[ωB97M-V/SMD//B3LYP-D4] aqueous oxidation of the Si-Ge bond of SiH2-Ge on an edge of a ten-atom cage cut from silicon and capped with H, as on a (100) face, with Si elsewhere (a cluster model of SiGe) by H2O2, stepwise oxidation mechanism, 3 additional explicit waters, etchant concentration 1 mol/L (remark: this method missed its lab check; ωB97M-V's barriers for Ge and SiGe are far above those from measured etch rates): Gibbs free energy barrier at 25 °C (largest rise from the reactants or any preceding minimum) = 116.5 kJ mol⁻¹, base-10 logarithm of the per-bond Eyring rate in s⁻¹ at 25 °C and an etchant concentration of 1 mol L⁻¹ = -7.6, dilute-limit log k at 25 °C (k = second-order Eyring rate constant per bond in M⁻¹ s⁻¹) = -7.6
[LDA on rescaled PBEsol geometries] Ta [Im-3m], kink in a ledge lying along [001] on the (110) surface plane, from the unreconstructed (14 7 -1) vicinal surface, kink spacing 11.5 Å, terrace width 7.0 Å (remark: the same calculation in r2SCAN+rVV10 missed its lab check): E_kink = 271 meV, estimated mean separation of thermally excited kinks (25 °C, independent-kink approximation) = 6400 nm, estimated mean separation of thermally excited kinks (200 °C, independent-kink approximation) = 130 nm, estimated mean separation of thermally excited kinks (400 °C, independent-kink approximation) = 18 nm